Calculated properties

Formula, Symmetry, System, Theory, Remark, Result, experimental value
GaAl2BP4 (11-20) surface, P3m1, 9.2 Å film, TASK, -, electron affinity χ 3.6 eV, -
BaCu2SnSe4, Ama2, -, HSE06 hybrid DFT, -, computed largest gap near EF 1.541 eV; computed E_LUMO − E_HOMO 1.541 eV, band gap = 1.72 eV (orthorhombic)
TaNb3Co2Si4, C2, -, DFT (PBEsol), doubtful: it relaxed to a cell whose proportions differ from the given one's by over 8%, E_form -0.8 eV per atom, -
Cu6AuSn, P-6m2, -, DFT (PBEsol), -, cell volume per atom 13 A^3/atom, -
SrGeN2 (0 0 1) surface, P21/c, 10.5 Å film, DFT-LDA, -, computed Eg^dir 1.486 eV, -
In2GaSb3, C2/m, -, DFT (PBEsol), -, cell volume per atom 26 A^3/atom, -
HfSi2C3, Imm2, -, r2SCAN+D3(BJ), -, directional harmonic mean hole mass ⟨1/mh*⟩⁻¹ 0.903 m0, -
IrCo2NiGa4 (11-20) surface, R-3m, 8.2 Å film, HISS, -, total magnetic moment per atom 0.4 μB/atom, -
Hf2TiSe2Te4, -, "neutral vacant Te site (Va(Te)) (next to 1 Hf and 2 Ti) in a sheet, 27-atom cell", DFT (PBEsol), -, N(E) within ~0.4 eV of EF 0.431 states/eV per atom, -
Sn5Si, Cmc21, -, r2SCAN meta-GGA, -, E_form 0.2 eV per atom, -
Zr3S2Se4, -, "neutral S-on-Se antisite (site 2 of 2) in a sheet, 27-atom cell", rev-vdW-DF2, -, ionization potential 6.1 eV, -
In7Sn3, P63mc, "Pb at the In position (Pb(In)) (6-fold site), 1 in 28", r2SCAN meta-GGA, -, N(E) within ~0.4 eV of EF 0.460 states/eV per atom, -
MgTaRh2, P4/mmm, -, MACE-MPA-0 (machine-learned potential), -, E_form -0.6 eV per atom, -
Ta2Fe3Co, R-3m, -, BEEF-vdW, -, N(E) within ~0.4 eV of EF 1.289 states/eV per atom; DOS spin polarization near EF -18.74 %; max. atomic spin moment ms 1.560 μB, -
Mn2FeCo, -, "(11-20) film, about 7 Å thick, with Cr for the outermost Mn", r2SCAN meta-GGA, doubtful, workfunction 4.0 eV, -
Au2AgAl (1 1 0) surface, P4/mmm, 8.7 Å film, r2SCAN meta-GGA, -, surface energy σ 1.0 J m⁻², -
Ni2CuAl3, P21/m, "neutral Cu-on-Ni antisite defect (Cu(Ni)) (site 1 of 2), 24-atom cell, from the pure elements", TM, doubtful: it includes the strain energy of another functional's geometry, E_f 0.9 eV, -
BaLiCuAs2, P4/nmm, -, SevenNet-0 (machine-learned potential), -, cell volume per atom 21 A^3/atom, -
KGaCr2O8, C2/m, "neutral interstitial K (K(i)), 36-atom cell", r2SCAN meta-GGA, -, max. displacement of host atoms 0.485 Å, -
Hf2PtSe3Te3, -, "S at the Se position (S(Se)) (site 2 of 3) in a sheet, 1 in 9", DFT (PBEsol), doubtful, electron affinity χ 4.4 eV, -
Sn3PtS7Se, Cm, -, HSE12s, -, computed largest gap near EF 1.744 eV; computed E_LUMO − E_HOMO 1.744 eV, -
LiOsF6, R-3, -, HISS, -, total magnetic moment per atom 0.4 μB/atom, -
Cs2LiTlCl6, Fm-3m, -, HSE06 hybrid DFT, -, computed largest gap near EF 3.424 eV; computed E_LUMO − E_HOMO 2.860 eV, -
Sc5ZrRu6, C2/m, "Ta at the Sc position (Ta(Sc)) (site 3 of 3), 1 in 10", r2SCAN+SOC, -, N(E) within ~0.4 eV of EF 0.656 states/eV per atom, -
Sr4Mg3Ag, P4/mmm, -, PET-OMAD-S (machine-learned potential), without LO-TO splitting, ω_max(Γ) 174 cm^-1, -
D022 MoNi3 (1 0 0) surface, -, 7.1 Å film, r2SCAN meta-GGA, -, workfunction 4.8 eV, -
Si2GeSn, Ama2, "(100) surface, 6.0 Å film, hydrogen-capped", HLE17, -, electron affinity χ 4.3 eV, -
RhCu5, R32, "neutral vacant Rh site (Va(Rh)), 24-atom cell, Cu-rich", SCAN+rVV10, doubtful: it includes the strain energy of another functional's geometry, E_f 1.4 eV, -
Ag2InSnTe4, I-42m, -, mBEEF, -, N(E) within ~0.4 eV of EF 0.270 states/eV per atom, -
RuIr3Si2, Pmc21, "Fe at the Ir position (Fe(Ir)) (next to 6 Ir, 2 Ru and 5 Si), 1 in 12", r2SCAN meta-GGA, -, N(E) within ~0.4 eV of EF 0.483 states/eV per atom; DOS spin polarization near EF -0.82 %; net magnetic moment of the simulation cell (spin only) 2.929 μB; max. atomic spin moment ms 2.937 μB, -
SrMgPtGa2, C2, "Ca at the Sr position (Ca(Sr)), 1 in 5", HSE06 hybrid DFT, -, N(E) within ~0.4 eV of EF 0.424 states/eV per atom, -
wolframite InNbO4 (0 1 0) surface, -, 17.4 Å film, HSE06 hybrid DFT, -, mean distance to the closest neighbouring atom 1.935 Å; slab thickness between the outermost nuclei 15.98 Å; separation of the closest pair of atoms 1.853 Å, -